Q: What does r2SCAN give for a neutral Nb vacancy in NbWMo2 (space group Fm-3m) (32-atom cell)?
A: The density of states N(E) averaged over approximately EF ± 0.4 eV is 0.615 states/eV per atom.

Task: estimate the PBEsol result for Cu(Cr) in β-dichromium nitride (1 out of 18).
Answer: density of states N(E) averaged over approximately EF ± 0.4 eV 0.997 states/eV per atom